DFT results

According to r2SCAN+rVV10 shifted to the HSE06 gap, orthorhombic C5H4ClNO (space group Fdd2) has a refractive index n (λ → ∞) of 1.79, a high-frequency dielectric constant ε∞ of 3.20, a real refractive index (589 nm) of 1.84, a birefringence in the long-wavelength limit of 0.351, a birefringence value (Δn) at λ = 589 nm of 0.400 and a constringence of 21.
At the r2SCAN+U shifted to the HSE06 gap level, monoclinic Ag2MnFe2(PO4)3 (space group C2/c) shows a refractive index n (λ → ∞) of 2.15, a high-frequency dielectric constant ε∞ of 4.62, a real refractive index (589 nm) of 1.75, a birefringence in the long-wavelength limit of 0.457, a birefringence value (Δn) at λ = 589 nm of 0.323 and a direct optical absorption onset E_onset at 1 μm⁻¹ of 1.11 eV.
According to r2SCAN shifted to the HSE06 gap, orthorhombic ZnGaON (space group Pmc2_1) has a refractive index n (λ → ∞) of 2.10, a high-frequency dielectric constant ε∞ of 4.43, a real refractive index (589 nm) of 2.20, a birefringence in the long-wavelength limit of 0.028, a birefringence value (Δn) at λ = 589 nm of 0.053 and a direct optical absorption onset E_onset at 1 μm⁻¹ of 2.71 eV.
At the r2SCAN+rVV10 shifted to the HSE06 gap level, trigonal CsNaTcBr6 (space group P-31c) shows a refractive index n (λ → ∞) of 1.86, a high-frequency dielectric constant ε∞ of 3.46, a real refractive index (589 nm) of 1.96, a birefringence in the long-wavelength limit of 0.006, a birefringence value (Δn) at λ = 589 nm of 0.020 and a constringence of 9.6.
According to r2SCAN+U shifted to the HSE06 gap, RbCuFe(PO4)2 (space group P21/c) has a refractive index n (λ → ∞) of 1.73, a high-frequency dielectric constant ε∞ of 3.00, a real refractive index (589 nm) of 1.77, a birefringence in the long-wavelength limit of 0.088, a birefringence value (Δn) at λ = 589 nm of 0.102 and a constringence of 28.
At the r2SCAN shifted to the HSE06 gap level, orthorhombic Sr2CaWN4 (space group Pmn2_1) shows a refractive index n (λ → ∞) of 2.20, a high-frequency dielectric constant ε∞ of 4.84, a real refractive index (589 nm) of 2.30, a birefringence in the long-wavelength limit of 0.026, a birefringence value (Δn) at λ = 589 nm of 0.035 and a constringence of 17.
At the r2SCAN shifted to the HSE06 gap level, BaLaON (space group Pca21) shows a refractive index n (λ → ∞) of 2.19, a high-frequency dielectric constant ε∞ of 4.79, a real refractive index (589 nm) of 2.32, a birefringence in the long-wavelength limit of 0.054, a birefringence value (Δn) at λ = 589 nm of 0.071 and a direct optical absorption onset E_onset at 1 μm⁻¹ of 2.76 eV.
According to r2SCAN+U shifted to the HSE06 gap, triclinic Na3Ni5O10 (space group P-1) has a refractive index n (λ → ∞) of 2.42, a high-frequency dielectric constant ε∞ of 5.87, a real refractive index (589 nm) of 2.75, a birefringence in the long-wavelength limit of 0.527, a birefringence value (Δn) at λ = 589 nm of 0.811 and a direct optical absorption onset E_onset at 1 μm⁻¹ of 2.19 eV.
At the r2SCAN shifted to the HSE06 gap level, orthorhombic NaZnSiO3(OH) (space group P2_12_12_1) shows a refractive index n (λ → ∞) of 1.58, a high-frequency dielectric constant ε∞ of 2.51, a real refractive index (589 nm) of 1.60, a birefringence in the long-wavelength limit of 0.015, a birefringence value (Δn) at λ = 589 nm of 0.016 and a constringence of 61.
At the r2SCAN+rVV10 shifted to the HSE06 gap level, monoclinic In5Cl4F3 (space group C2/m) shows a refractive index n (λ → ∞) of 2.12, a high-frequency dielectric constant ε∞ of 4.52, a real refractive index (589 nm) of 2.28, a birefringence in the long-wavelength limit of 0.096, a birefringence value (Δn) at λ = 589 nm of 0.139 and a direct optical absorption onset E_onset at 1 μm⁻¹ of 2.63 eV.
At the r2SCAN shifted to the HSE06 gap level, monoclinic NaCu(SO4)2 (space group C2/m) shows a refractive index n (λ → ∞) of 2.14, a high-frequency dielectric constant ε∞ of 4.60, a real refractive index (589 nm) of 3.21, a birefringence in the long-wavelength limit of 0.272, a birefringence value (Δn) at λ = 589 nm of 0.857 and a direct optical absorption onset E_onset at 1 μm⁻¹ of 1.85 eV.
At the r2SCAN+rVV10 shifted to the HSE06 gap level, Cs3Hg2Br5Cl2 (space group I4/mmm) shows a refractive index n (λ → ∞) of 2.02, a high-frequency dielectric constant ε∞ of 4.06, a real refractive index (589 nm) of 2.23, a birefringence in the long-wavelength limit of 0.054, a birefringence value (Δn) at λ = 589 nm of 0.134 and a direct optical absorption onset E_onset at 1 μm⁻¹ of 1.83 eV.
According to r2SCAN shifted to the HSE06 gap, tetragonal SrCrO4 (space group I4_1/amd) has a refractive index n (λ → ∞) of 1.97, a high-frequency dielectric constant ε∞ of 3.89, a real refractive index (589 nm) of 2.04, a birefringence in the long-wavelength limit of 0.103, a birefringence value (Δn) at λ = 589 nm of 0.113 and a constringence of 18. When SrCrO4 (P21/c) is measured, the refractive index is 2.01.
According to r2SCAN+rVV10 shifted to the HSE06 gap, CrPSe3 (space group Pnma) has a refractive index n (λ → ∞) of 3.45, a high-frequency dielectric constant ε∞ of 11.9, a real refractive index (589 nm) of 3.68, a birefringence in the long-wavelength limit of 0.377, a birefringence value (Δn) at λ = 589 nm of 0.519 and a direct optical absorption onset E_onset at 1 μm⁻¹ of 1.00 eV.
At the r2SCAN shifted to the HSE06 gap level, rhombohedral Cr4Se3S3 (space group R3) shows a refractive index n (λ → ∞) of 3.48, a high-frequency dielectric constant ε∞ of 12.1, a real refractive index (589 nm) of 3.61, a birefringence in the long-wavelength limit of 0.043, a birefringence value (Δn) at λ = 589 nm of 0.319 and a direct optical absorption onset E_onset at 1 μm⁻¹ of 1.25 eV.
At the r2SCAN+rVV10 shifted to the HSE06 gap level, BeHI (space group Cmc21) shows a refractive index n (λ → ∞) of 1.99, a high-frequency dielectric constant ε∞ of 3.95, a real refractive index (589 nm) of 2.04, a birefringence in the long-wavelength limit of 0.251, a birefringence value (Δn) at λ = 589 nm of 0.278 and a constringence of 27.
At the r2SCAN+rVV10 shifted to the HSE06 gap level, orthorhombic Y3BSe6 (space group Cmc2_1) shows a refractive index n (λ → ∞) of 2.62, a high-frequency dielectric constant ε∞ of 6.88, a real refractive index (589 nm) of 2.84, a birefringence in the long-wavelength limit of 0.068, a birefringence value (Δn) at λ = 589 nm of 0.099 and a direct optical absorption onset E_onset at 1 μm⁻¹ of 2.55 eV.
At the r2SCAN+U shifted to the HSE06 gap level, FePaSi2O8 (space group I-4m2) shows a refractive index n (λ → ∞) of 2.02, a high-frequency dielectric constant ε∞ of 4.07, a real refractive index (589 nm) of 2.09, a birefringence in the long-wavelength limit of 0.044, a birefringence value (Δn) at λ = 589 nm of 0.048 and a constringence of 18.
At the r2SCAN+rVV10 shifted to the HSE06 gap level, triclinic C6H9N5O4 (space group P-1) shows a refractive index n (λ → ∞) of 1.67, a high-frequency dielectric constant ε∞ of 2.80, a real refractive index (589 nm) of 1.70, a birefringence in the long-wavelength limit of 0.344, a birefringence value (Δn) at λ = 589 nm of 0.374 and a constringence of 37.
According to r2SCAN shifted to the HSE06 gap, α-Tb2S3 has a refractive index n (λ → ∞) of 2.66, a high-frequency dielectric constant ε∞ of 7.09, a real refractive index (589 nm) of 2.96, a birefringence in the long-wavelength limit of 0.057, a birefringence value (Δn) at λ = 589 nm of 0.115 and a direct optical absorption onset E_onset at 1 μm⁻¹ of 2.04 eV.
At the r2SCAN+U shifted to the HSE06 gap level, orthorhombic Na2HgNiF7 (space group Imma) shows a refractive index n (λ → ∞) of 1.58, a high-frequency dielectric constant ε∞ of 2.50, a real refractive index (589 nm) of 1.61, a birefringence in the long-wavelength limit of 0.090, a birefringence value (Δn) at λ = 589 nm of 0.101 and a constringence of 27.
According to r2SCAN+rVV10 shifted to the HSE06 gap, monoclinic RbSr3Br7 (space group C2/m) has a refractive index n (λ → ∞) of 1.75, a high-frequency dielectric constant ε∞ of 3.07, a real refractive index (589 nm) of 1.78, a birefringence in the long-wavelength limit of 0.021, a birefringence value (Δn) at λ = 589 nm of 0.024 and a constringence of 35.
According to r2SCAN shifted to the HSE06 gap, BiTeO4F (space group C2/m) has a refractive index n (λ → ∞) of 1.94, a high-frequency dielectric constant ε∞ of 3.76, a real refractive index (589 nm) of 2.01, a birefringence in the long-wavelength limit of 0.036, a birefringence value (Δn) at λ = 589 nm of 0.042 and a constringence of 17.
At the r2SCAN shifted to the HSE06 gap level, rhombohedral K3Sc3ZrS8 (space group R-3m) shows a refractive index n (λ → ∞) of 2.31, a high-frequency dielectric constant ε∞ of 5.35, a real refractive index (589 nm) of 2.49, a birefringence in the long-wavelength limit of 0.206, a birefringence value (Δn) at λ = 589 nm of 0.299 and a direct optical absorption onset E_onset at 1 μm⁻¹ of 2.70 eV.